{"formula": "NaLiTa2O6", "sg": "Cmmm", "xc": "PBE0", "remark": "doubtful: it includes the strain energy of another functional's geometry", "mixing energy relative to NaTaO3 and LiTaO3 in the P4/mbm structure [meV/atom]": 4.770}